formula  space group  system  method  result
SnMg32C15  #229  -  r2SCANh  heat of formation 0.20 eV atom⁻¹
TiHfC  #12  -  DFT (r2SCAN)  heat of formation -0.69 eV atom⁻¹
W2N3  #8  dilute-limit Se incorporation  DFT (r2SCAN)  E_sol(Se_N) 1.69 eV; heat of solution of selenium on the nitrogen sublattice at the solubility limit 2.57 eV; change in supercell volume on replacing one nitrogen atom with selenium 8.4 Å³
CaCu5-type Cu5La(0001) surface  -  slab: large  RPBE  RPBE ΔE_ads(*H) -0.374 eV
Ru2ThBa3O9  #15  -  DFT (r2SCAN)  K_0 127 GPa
SnAc2Te(001) surface  #141  -  r2SCAN+rVV10  electron work function 3.43 eV
hemimorphite (Zn4Si2O7(OH)2·H2O)  -  -  DD-RSH-CAM with spin-orbit coupling  calculated excess of the smallest direct bandgap over the fundamental bandgap at the DD-RSH-CAM level 0.26 eV
DyNaS2  #166  -  r2SCAN+rVV10  heat of formation -2.16 eV atom⁻¹
GaCuSeS  #9  -  the study of doping limits (r2SCAN, against HSE06's band edges)  n-type Fermi-level limit below E_C 0.56 eV; VBM-referenced Fermi energy at the hole-doping limit -0.29 eV; minimum of the electron and hole doping limits -0.29 eV
brucite-type MnO2H2  -  -  r2SCAN+U+rVV10  layer exfoliation energy 37.7 meV/Å^2
Zn3Ag4  #139  -  r2SCAN+rVV10  total magnetic moment per atom 0.00 μB per atom
HgAg2SiTe3S  #8  -  r2SCAN+rVV10  cell volume per atom 28.5 A^3/atom
scheelite-type LuVO4  I41/a  (114) surface  DFT (r2SCAN)  γ_surf 1.02 J/m^2
V4SnO12  #13  ion: Cu, by: interstitial, directions: 1  HSE06 (on a learned potential's structures, which DFT didn't relax again where its forces were small, with any size correction from that potential's own relaxations, and in HSE06's lattice)  E_m (Cu_i, lowest-barrier path, HSE06) 0.993 eV
chalcopyrite ZnSiAs2  -  -  DFT (r2SCAN)  total magnetic moment per atom 0.00 μB per atom
Ga2Ti  #141  -  DFT (r2SCAN)  elastic shear modulus 76 GPa; Young's modulus E 188 GPa